DFT results

the aqueous cleavage of the Si-H bond of SiH(SiH3)2-H (a cluster model of silicon) by OH⁻, 4 further explicit waters, etchant at 1 mol/L, associative path by PBE0-D3(BJ)/SMD//B3LYP-D4 (remark: this method missed its lab check) => ΔG of the reactant complex vs. separated reactants (25 °C) 30.1 kJ/mol, ΔG_TS1 relative to the sum of the isolated reactants (Si–O bond making, T = 25 °C) 49.3 kJ/mol, free energy of intermediate 1 (adduct) at 25 °C with respect to the separated reactants 40.9 kJ/mol, G_rel(TS2) at 25 °C (Si–H bond rupture, isolated reactants = 0) 66.2 kJ/mol, relative Gibbs energy ΔG of INT2 (bond cleaved, incoming group bound to the central atom, 25 °C, separated reactants as zero) 57.4 kJ/mol, product-complex free energy at 25 °C, referenced to the free reactants -48.4 kJ/mol
aqueous cleavage of the Hf-N bond of Hf(NH2)3-NHHf(NH2)3 (a cluster model of a nitrogen-rich nitride of Hf) by F⁻, extra explicit waters: 3, etchant: 1 M, path: new group binds to the metal first by ωB97M-V/SMD//B3LYP-D4 (remark: this method missed its lab check; includes the metal's uptake of water; the metal may hold too few waters; forms with a further bridge, which can be much lower, were left out) => ΔG of the reactant complex vs. separated reactants (25 °C) -250.1 kJ/mol, ΔG_TS1 relative to the sum of the isolated reactants (Hf–F bond making, T = 25 °C) -226.2 kJ/mol, relative Gibbs energy ΔG of the intermediate (bond uncleaved, incoming non-water group bound to the metal, 25 °C, separated reactants as zero) -291.3 kJ/mol, G_rel(TS2) at 25 °C (Hf–N bond rupture, isolated reactants = 0) -256.2 kJ/mol, product-complex free energy at 25 °C, referenced to the free reactants -283.3 kJ/mol
Ta–O bond-breaking reaction with two HF in aqueous etching of Ta2O5, modeled by the TaO(OH)2-OTaO(OH)2 cluster, 3 additional explicit water molecules, 1 M preassociated etchant, incoming ligand binds to the metal first by PBE0-D3(BJ)/SMD//B3LYP-D4 (remark: this method missed its lab check; includes the metal's uptake of water; the metal may hold too few waters; forms with a further bridge, which can be much lower, were left out) => ΔG of the reactant complex vs. separated reactants (25 °C) -63.1 kJ/mol, ΔG_TS1 referenced to the separate reactants (Ta–F bond making and H transfer, T = 25 °C) -43.5 kJ/mol, relative Gibbs energy of intermediate 1 (bond intact, new group other than H2O on the metal center, 25 °C, separated reactants = 0) -106.0 kJ/mol, ΔG‡(TS2) with respect to the separated reactants for Ta–F bond formation at 25 °C -63.1 kJ/mol, Gibbs free energy of the second intermediate (bond intact, new non-water ligand on the metal) relative to the separated reactants at 25 °C -72.6 kJ/mol, free-energy change from the separated reactants to the third intermediate at 25 °C (scissile bond intact, incoming non-water group coordinated to the metal) -141.0 kJ/mol
aqueous cleavage of the Hf-O bond of Hf(OH)3-OTi(OH)3 (a cluster model of doped or mixed HfO2) by OH⁻, hydrolysis in 1 M etchant with 3 extra explicit solvent waters by r2SCAN-D4/SMD//B3LYP-D4 (remark: this method missed its lab check; includes the metal's uptake of water; the metal may hold too few waters; forms with a further bridge, which can be much lower, were left out) => ΔG of the reactant complex vs. separated reactants (25 °C) -91.8 kJ/mol, free energy change from the separate reactants to the Hf-O bond-breaking transition state at 25 °C -27.7 kJ/mol, product-complex free energy at 25 °C, referenced to the free reactants -55.4 kJ/mol